According to DFT (PBEsol), the (112) surface of ScHfB4 (Immm) has a work function of 4.1 eV.